RbSnI2Br in P21/m was studied in r2SCAN+rVV10, where its I 5p-band center vs. VBM (occupied states) equals -1.73 eV, its 4p orbital population per Br atom (occupied states) equals 5.5 and its Br 4p-band center vs. VBM (occupied states) equals -2.05 eV.
Within r2SCAN+rVV10, K2ScHBr6 in P-1 is found to have a Br 4p-band center vs. VBM (occupied states) of -1.35 eV.
tetragonal RbPrTe4 in P4/nbm was studied in r2SCAN+rVV10, where its Te 5p-band center vs. VBM (occupied states) equals -2.80 eV.
Within r2SCAN+rVV10, hexagonal In4Se3S in P63mc is found to have a S 3p-band center vs. VBM (occupied states) of -3.12 eV.
Within r2SCAN+rVV10, monoclinic RbSbCl6 in C2/c is found to have a Cl 3p-band center vs. VBM (occupied states) of -1.38 eV.
orthorhombic CsLiThS3 in Cmcm was studied in r2SCAN+rVV10, where its S 3p-band center vs. VBM (occupied states) equals -1.13 eV.
monoclinic CaGeTe2 in Pm was studied in r2SCAN+rVV10, where its Te 5p-band center vs. VBM (occupied states) equals -2.28 eV.
Within r2SCAN+rVV10, triclinic TlHfPS5 in P-1 is found to have a S 3p-band center vs. VBM (occupied states) of -2.22 eV.
Cs3Cu3Ta2S8 in C2 was studied in r2SCAN+rVV10, where its S 3p-band center vs. VBM (occupied states) equals -2.78 eV.
rhombohedral AlGeSe in R-3m was studied in r2SCAN+rVV10, where its Se 4p-band center vs. VBM (occupied states) equals -4.20 eV.
monoclinic TlZnCrSe3 in P21/m was studied in DFT (r2SCAN), where its Cr 3d-band center vs. VBM (occupied states) equals -2.28 eV, its 4p orbital population per Se atom (occupied states) equals 4.8 and its Se 4p-band center vs. VBM (occupied states) equals -2.86 eV.
Within r2SCAN+rVV10, cubic Th3As4 in I-43d is found to have an As 4p-band center vs. VBM (occupied states) of -2.17 eV.
Within r2SCAN+U+rVV10, tetragonal K2WBr2Cl4 in I4/m is found to have a Cl 3p-band center vs. VBM (occupied states) of -2.45 eV.
Within r2SCAN+rVV10, chalcopyrite ZnSnSb2 is found to have a Sb 5s-band center vs. VBM (occupied states) of -9.55 eV, a 5p orbital population per Sb atom (occupied states) of 3.8 and a Sb 5p-band center vs. VBM (occupied states) of -2.81 eV.
BaPb2SnS4 in Imma was studied in r2SCAN+rVV10, where its Sn 5s-band center vs. VBM (occupied states) equals -5.86 eV, its 5p orbital population per Sn atom (occupied states) equals 1.6, its 3p orbital population per S atom (occupied states) equals 4.9 and its S 3p-band center vs. VBM (occupied states) equals -2.71 eV.
Within r2SCAN+rVV10, monoclinic KBiSnS3 in P21/m is found to have a Sn 5s-band center vs. VBM (occupied states) of -5.24 eV, a 5p orbital population per Sn atom (occupied states) of 1.8, a 3p orbital population per S atom (occupied states) of 4.8 and a S 3p-band center vs. VBM (occupied states) of -2.24 eV.